PBE0-D3(BJ)//ωB97X-D3(BJ) run on the gas-phase dissociative ionization e⁻ + SnMeI → SnMe + I⁺ + 2 e⁻ (remark: not checked against measurements) finished: thermochemical threshold energy at 0 K = 13.21 eV
r2SCAN (VASP) run on BAs (boron arsenide) in #216, Ge substituting for B at the (111) coherent twin boundary, rotation twin, charge state +1, relative to the same bulk site on the lower-energy side of the polar boundary (remark: not checked against measurements; uncertain by about 0.005 eV from the potential step across the fault) finished: site energy (1.1 Å from the fault's middle towards the anion face, in hexagonal stacking) = -0.088 eV, site energy (1.7 Å from the fault's middle towards the cation face, in cubic stacking) = -0.006 eV, site energy (3.8 Å from the fault's middle towards the anion face, in cubic stacking) = 0.001 eV, site energy (4.5 Å from the fault's middle towards the cation face, in cubic stacking) = 0.025 eV, site energy (6.6 Å from the fault's middle towards the anion face, in cubic stacking) = 0.000 eV
RPBE//r2SCAN+rVV10 run on clean Mo(110) surface, (cyclopentadienyl)tris(dimethylamido)hafnium adsorbed, 1.12 nm² of surface per supercell (remark: not checked against measurements) finished: molecular adsorption energy (negative if bound) = 0.36 eV
r2SCAN run on α-aluminum oxide in #167, Al-site Ge (GeAl), charge +1, atom: O with 1 Ge at 1.85 Å and 3 Al at 1.89 to 2.02 Å, 1.8 Å from the defect finished: Bader charge of O (ground state) = -1.54 e, change in the Bader charge of O (from the perfect crystal) = 0.14 e
r2SCAN run on diamond cubic silicon, As-C pair (AsSi–CSi), total magnetic moment 0 μB for q = +1 and 1 μB for q = 0 (remark: the pair isn't bound at some charges; such barriers missed their lab check, and real ones can be far lower) finished: classical capture barrier from the configuration-coordinate curves (hole capture at charge 0) = 0.04 eV
r2SCAN run on B at the Σ5 CSL twist boundary on the (001) plane of fcc Rh, interstitial solute, 1.38×10¹⁴ atoms/cm² (remark: the solute changed the boundary's structure) finished: shortest B-Rh distance = 2.16 Å, Bader charge of the B solute = 0.08 e, expansion normal to the boundary, relative to the clean one = 0.05 Å
r2SCAN with semicore states run on a-In–Ga–Zn–O with cation ratio In:Ga:Zn = 5:1:6, Ga atom (bonded to 4 O at 1.83 to 1.90 Å), melt-quench model no. 3, without defects (remark: such values missed their lab check; a learned potential made the glass) finished: quadrupole coupling C_Q of ⁷¹Ga = 18.5 MHz
r2SCAN+rVV10 run on clean (001) surface of C54-type TiSi2, reaction MoO2Cl2 → MoOCl2* + O* at a full inhibitor layer of pyridine (bound by pyridine → C5H4N* + H*; 3.8 per nm²), 1.57 nm² of surface per supercell (remark: not checked against measurements; a lower path may exist; the slab has a lower form; the top may be a constrained point on the way into the layer) finished: transition-state energy (relative to the separated reactants) = -1.14 eV, shift of the transition-state energy by the inhibitor (inhibited less uninhibited surface, each at its best site) = 4.19 eV
scalar-relativistic MP2 run on Al–Re pair (neutral atoms, isolated), ΔE = E_pair − ΣE_atom, lowest electronic state identified (remark: not checked against measurements; lacks spin-orbit coupling, which matters here) finished: interaction energy (0.9 Å apart) = 181.9 eV, interaction energy (1 Å apart) = 115.3 eV, interaction energy (1.1 Å apart) = 74.04 eV, interaction energy (1.2 Å apart) = 48.22 eV, interaction energy (1.3 Å apart) = 31.77 eV, interaction energy (1.4 Å apart) = 20.76 eV
harmonic transition-state theory on RPBE//rev-vdW-DF2 run on the reaction NiCl2* + Si* → NiCl* + SiCl* on Ni/Si-terminated NiSi(111) finished: log10 of the forward rate constant in s⁻¹ (200 °C, per site at unit coverages) = 7.7, log10 of the forward rate constant in s⁻¹ (300 °C, per site at unit coverages) = 8.6, log10 of the forward rate constant in s⁻¹ (400 °C, per site at unit coverages) = 9.2, log10 of the backward rate constant in s⁻¹ (300 °C, per site at unit coverages) = 3.7
r2SCAN ΔSCF run on amorphous indium gallium oxide with an atomic In:Ga ratio of 1:2, O atom (neighbours Ga at 1.83 Å (which has 4 O), Ga at 1.86 Å (4 O), Ga at 1.94 Å (3 O); 3.0 Å from the defect) at an O vacancy (charge 0; the missing O was bonded to 1 In and 2 Ga; nearest metals Ga at 1.6 Å, Ga at 1.7 Å, In at 2.2 Å, In at 3.3 Å and Ga at 3.5 Å) (remark: not checked against measurements; a learned potential made the glass) finished: core-level O 1s binding-energy shift (relative to its element's mean in the defect-free film) = 0.29 eV
r2SCAN run on a-In–Ga–Zn–O with cation ratio In:Ga:Zn = 1:3:2, 96 O atoms, melt-quench model no. 2, without defects (remark: not checked against measurements; a learned potential made the glass) finished: mean initial-state O 1s binding-energy shift (of the 10 bonded to 1 In and 2 Ga, relative to the mean of all) = 0.06 eV, mean initial-state O 1s binding-energy shift (of the 5 bonded to 1 In, 2 Ga and 1 Zn, relative to the mean of all) = 0.24 eV, mean initial-state O 1s binding-energy shift (of the 12 bonded to 1 In, 1 Ga and 1 Zn, relative to the mean of all) = -0.24 eV, mean initial-state O 1s binding-energy shift (of the 7 bonded to 1 In, 1 Ga and 2 Zn, relative to the mean of all) = 0.08 eV
RPBE run on hcp ruthenium, Ru-vacancy-assisted migration of Ru-site Mg, path: the lowest for long-range travel (remark: a rival form or path lies close; the same calculation in PBEsol missed its lab check) finished: lowest principal value of the saddle's elastic dipole less the ground state's orientation average (positive if it expands the crystal) = -1.0 eV, middle principal value of the saddle's elastic dipole less the ground state's orientation average (positive if it expands the crystal) = -0.6 eV, highest principal value of the saddle's elastic dipole less the ground state's orientation average (positive if it expands the crystal) = 11.3 eV
r2SCAN+rVV10 run on monoclinic (P21/c) Hf0.5Zr0.5O2 with Sr on 3.12% of the cation sites and compensating vacancies on 1.56% of the O sites, clamped to the polar phase's (001) plane at 0% biaxial strain, in its own lowest orientation, one quasi-random Zr16Hf15SrO63 cell finished: mean Bader charge of Sr = 1.59 e, mean Bader charge of Hf = 2.72 e, mean Bader charge of Zr = 2.68 e, mean Bader charge of O = -1.35 e
ωB97M-V//ωB97X-D3(BJ) run on gaseous Sn(NH2)4, name: tetraamidotin finished: change in the cation's energy on relaxing from the neutral's geometry = -0.75 eV
r2SCAN+rVV10 run on monoclinic (P21/c) ZrO2 with Ga on 6.25% of the cation sites and compensating vacancies on 1.56% of the O sites, clamped to the polar phase's (001) plane at -1% biaxial strain, in its own lowest orientation, one quasi-random Zr30Ga2O63 cell finished: density = 5.875 g/cm³, effective polar phonon frequency = 350 cm-1
HSE06 run on polar orthorhombic hafnia in #29, vacancy-H pair (V(O)–H(i)), lowest formation energy configuration for each q (remark: its two charges lie on unlike sites or axes; not checked against measurements) finished: transition level above the valence band top at a hydrostatic volume change of -1.5% (-1/-3) = 5.584 eV, transition level above the valence band top at a hydrostatic volume change of +1.5% (-1/-3) = 5.465 eV, transition level above the valence band top at -2% biaxial strain in the (001) plane (-1/-3) = 5.501 eV, transition level above the valence band top at +2% biaxial strain in the (001) plane (-1/-3) = 5.497 eV, transition level above the valence band top at -1% strain under uniaxial stress along [100] (-1/-3) = 5.495 eV, transition level above the valence band top at +1% strain under uniaxial stress along [100] (-1/-3) = 5.542 eV
HISS + one-dimensional multiphonon theory with HSE06 coupling run on 4H-silicon carbide in #186, Si-site Ca (CaSi), quasi-cubic Si site, spin moment 1 μB in charge state -1 and 0 μB in charge state -2 (remark: from an extrapolated curve; other routes probably dominate; depends on where the coupling is taken; such values missed their lab check badly, and real capture can be far faster) finished: direct multiphonon capture cross-section at 300 K (hole capture at charge -2) = 3e-19 cm²
scalar-relativistic ωB97M-V run on Be–Mn pair (neutral atoms, isolated), ΔE = E_pair − ΣE_atom, lowest electronic state identified (remark: not checked against measurements) finished: interaction energy (0.1 Å apart) = 7330.7 eV, interaction energy (0.125 Å apart) = 5145.2 eV, interaction energy (0.15 Å apart) = 3789.7 eV, interaction energy (0.2 Å apart) = 2223.8 eV, interaction energy (0.25 Å apart) = 1385.6 eV, interaction energy (0.3 Å apart) = 904.9 eV
CCSD(T)//ωB97X-D3(BJ) run on gas-phase bond fission of TeO2F2 yielding TeO2F + F (remark: not checked against measurements) finished: bond dissociation energy at 0 K = 3.70 eV
CCSD(T)//ωB97X-D3(BJ) run on the gas-phase dissociative ionization e⁻ + HfHCl → HfCl⁺ + H + 2 e⁻ (remark: not checked against measurements) finished: thermochemical threshold energy at 0 K = 9.89 eV
PBE0-D3(BJ)//ωB97X-D3(BJ) run on intermediate in the gas-phase exchange of ligands between MoOCl3 and BH3 to give MoH(O)Cl2 and BH2Cl, doublet, with both the old and the new bonds (remark: not checked against measurements) finished: enthalpy at 298 K relative to the separated reactants = -112.5 kJ/mol
HSE06 run on polar orthorhombic (Pca21) ZrO2 with Nb on 12.5% of the cation sites and N on 6.25% of the anion sites, fully relaxed, single Zr28Nb4O60N4 SQS (remark: not checked against measurements) finished: mean optical permittivity = 5.06
rev-vdW-DF2//r2SCAN+rVV10 run on clean W(110) surface, reaction AlEt3 → AlEt2* + Et* (AlEt3 = triethylaluminium), 1.13 nm² of surface per supercell (remark: not checked against measurements) finished: reaction energy (from the separated reactants to the adsorbed products) = -2.83 eV